- H4MnO2BrCl (space group Cm): DFT (LDA) (remark: not the ground state; doubtful: it includes the strain energy of another functional's geometry) mixing enthalpy with respect to C2/m H₄MnO₂Cl₂ and C2/m H₄MnO₂Br₂ 3.649 meV per atom